First-principles data

With DFT (LDA), we obtain for oxygen-deficient Al-doped rutile TiO2 (2 Ti-site Al and 1 O vacancy in 12 f.u.) (lowest arrangement found, stress-free) (remark: not checked against measurements) an energy relative to 0.833 rutile TiO2 + 0.083 corundum Al2O3 of 154.9 meV per formula unit.